Calculated properties

compound, symmetry, system, method, remark, result
"MgO(100) with 2 F substituted for each O at 11.4 per nm², from the bare surface", -, "recoil ejection of MgF from the surface, single trajectory, E_recoil = 13.8 eV, whole-group kick of MgF (shared ligands counted) outward along the normal, 4 Mg-F + 1 F-Mg anchoring bonds, Mg depth 0.45 Å below the highest atom, 1.41 nm² cell at 0 K", r2SCAN molecular dynamics, -, magnetic moment within the MgF's atomic spheres (at 60.04 fs) 0.00 μB; magnetic moment within the MgF's atomic spheres (at 74.71 fs) 0.00 μB; magnetic moment within the MgF's atomic spheres (at 90.9 fs) 0.00 μB; magnetic moment within the MgF's atomic spheres (at 110.11 fs) 0.10 μB
m-HfO2, -, "La_{Hf}-Zr_{Hf} complex, net charge +1, spin quantum number 1, approx. C1 local symmetry", HSE06, -, net spin on all the Hf atoms -0.04 electrons; net spin on all the La atoms 0.04 electrons; net spin on all the O atoms 2.03 electrons; net spin on all the Zr atoms -0.03 electrons
"thermal ALD recipe for CoAl on CoAl(110) (Al/Co termination, pulse 1: Co(iPr-dad)2, pulse 2: Al(CH3)2Cl, pulse 3: H2)", -, "doses: 10 Pa for 2 s then 100 Pa for 10 s then 100 Pa for 10 s, with 5 s purges, iPr-dad: 1,4-diisopropyl-1,4-diazabutadiene", a mean-field microkinetic model on rev-vdW-DF2 (worse than guessing on published processes), "this model missed its lab check; the model has no sink for the precursor's carbon, so any that stays limits growth; no growth of CoAl, with solid AlN favoured; that may be false, as this functional puts deposition too far uphill", net Al growth per cycle (200 °C) 0.051 atoms/nm²; net Co growth per cycle (200 °C) 0.051 atoms/nm²
Al-N bond breaking by H2O in the water-solvated AlCl2(H2O)-NH2 cluster model of AlN, -, "3 extra explicit H2O, pure water, hydrolysis reaction", LC-ωPBE-D3(BJ)/SMD//B3LYP-D4, this method missed its lab check; includes the metal's uptake of water; the metal may hold too few waters, "Gibbs energy of the reactant complex relative to the separated reactants (25 °C) -0.1 kJ/mol; Gibbs energy of the transition state relative to the separated reactants (Al-N breaks, 25 °C) 35.4 kJ/mol; Gibbs energy of the product complex relative to the separated reactants (25 °C) -16.6 kJ/mol"
reaction Si3H8* → SiH3SiH2* + SiH3* on Si-terminated MnP-type RhSi(011) (axes b < a < c) precovered with 4.4 CH2CHCH2 per nm², -, slab area 1.58 × 10⁻¹⁴ cm² per cell, harmonic transition-state theory on RPBE//rev-vdW-DF2, "the layer rearranges into a higher form than its reference, and a lower one may exist; no saddle, and the path may rise further", "log10 of the backward rate constant in s⁻¹ (300 °C, per site at unit coverages) -6.3"
the reaction ZrF3* → ZrF2* + F* on Si-terminated ZrSi2(021) (axes c < a < b), -, -, harmonic transition-state theory on rev-vdW-DF2, this method missed its lab check on barriers, "log10 of the forward rate constant in s⁻¹ (200 °C) 2.8; log10 of the forward rate constant in s⁻¹ (300 °C) 4.6; log10 of the forward rate constant in s⁻¹ (400 °C) 5.8; log10 of the backward rate constant in s⁻¹ (300 °C, per site at unit coverages) 6.9"
SiO2 film on (1-100)-oriented 4H-SiC, -, C atom (bonded to 1 C at 1.55 Å and 3 Si at 1.93 to 1.96 Å; bonded to the added C; 1.1 Å into the 4H-SiC from the interface) at interstitial C (charge 0; 0.9 Å into the 4H-SiC from the interface) in a stack, PBEsol ΔSCF on HSE06 geometries, atoms' shifts narrowly missed their lab check; one small model of the interface; includes a wider rearrangement of the stack; atoms move off their sites, core-level C 1s binding-energy shift (relative to the mean line inside the 4H-SiC without the defect) 0.92 eV; initial-state part of the C 1s shift (relative to the mean line inside the 4H-SiC without the defect) 0.89 eV; final-state (screening) part of the C 1s shift (relative to the mean line inside the 4H-SiC without the defect) 0.03 eV
non-crystalline In–Ga–Zn oxide with [In]:[Ga]:[Zn] = 2:1:2, -, "In atom (bonded to 4 O; to 5 O without the defect; 2.46 Å from the defect) at an O vacancy with one H 2.2 Å away (charge -1; as H on metal; the missing O was bonded to 3 In and 1 Ga; the metals nearest to the vacant site are Ga at 1.6 Å, In at 2.2 Å, In at 2.5 Å, In at 2.5 Å and Ga at 3.4 Å)", HSE06 on r2SCAN geometries, "such values missed their lab check, which had only other elements; a learned potential made the glass; it may ionize in a larger cell; metals trap two of the electrons, and in HSE06 such forms are almost never as stable as charge +1", quadrupole coupling C_Q of ¹¹⁵In -257 MHz
CH2C(O)CHCO adsorbed on Pt(111), -, -, rev-vdW-DF2, this method missed its lab check, "formation energy (against CH4(g), H2O(g) and H2(g)) 4.74 eV"
α-cristobalite SiO2(101) with a single-silanol density of 4.9 nm⁻², -, "band of the O-C stretch of CH3 bonded to O (the 3rd highest in wavenumber of 3 such; one mode per cell) at the reacting site after the step O-H* + Hf(OMe)4 → O-Hf(OMe)3* + MeOH, computational cell 1.6 nm² in area", PBEsol, "not checked against measurements; the product may have lower forms; rough, from few k-points", "infrared intensity (per cell, summed over both in-plane directions) 220 km/mol"
hydroxylated bixbyite In2O3(111) (3.4 bridging OH per nm²) with adsorbed Si2Cl6, -, associative (non-dissociative) adsorption at 0.56 nm⁻², ωB97M-V//r2SCAN+rVV10, "not checked against measurements; at best metastable, as a reacted form is lower in r2SCAN+rVV10; a bond of the surface opens", adsorption energy (negative if bound) -2.06 eV
4H-SiC, P63mc, "Be on Si's site next to P on C's site, 4H polytype, charge -1, on the Si site with 4 C at 1.89 to 1.90 Å and the C site with 4 Si at 1.89 Å, atom: Be with 3 C at 1.85 to 1.86 Å and 1 P at 2.05 Å, part of the defect", HSE06 ΔSCF on r2SCAN geometries, "such values missed their lab check, which had only other elements", core-level Be 1s binding-energy shift (relative to Be on Si's site at charge -2) 0.20 eV
V_S–NH complex near the a-Al2O3/monolayer MoS2 interface, -, "distance to interface 1 = 1.5 Å, in 1L-MoS2", TASK, one site in one model; shallow levels aren't counted; the passivant doesn't stay bonded at the defect, stable charge with the Fermi level at the VBM of monolayer MoS2 2 e; stable charge with the Fermi level at the CBM of monolayer MoS2 0.00 e
bulk HfF4 crystal, C2/c, etch reaction HfF4(s) + 3 H2O(g) → HfF(OH)3(g) + 3 HF(g), rev-vdW-DF2//r2SCAN+rVV10, only r2SCAN+rVV10 has a lab check's verdict, overall reaction energy per atom removed 3.54 eV
a 3-atom W cluster on bare GaN(10-10), -, "lowest form found, unreacted with the surface", PBEsol, the same calculation in r2SCAN+rVV10 missed its lab check; the intact adatom is only metastable, binding energy per atom against isolated adatoms (positive if bound) 1.06 eV
O vacancy decorated with H and F near the interface of amorphous SiO2 on amorphous InGaZnO4, -, distance from interface 2 into the amorphous InGaZnO4: 1.2 Å, HISS, one site in one model; not checked against measurements, binding energy (positive if bound) relative to a free H atom and a free F atom (charge +1 before and after) 7.27 eV; binding energy (positive if bound) relative to a free H atom and a free F atom (charge 0 before and after) 7.20 eV; binding energy (positive if bound) relative to a free H atom and a free F atom (Fermi level at the CBM of amorphous InGaZnO4) 7.20 eV